Simulation summary

Within rVV10, Si₂H₂Cl₄ in #14 (at 2 GPa) (remark: without LO-TO splitting) is found to have a top zone-centre optical mode of 2253 cm⁻¹.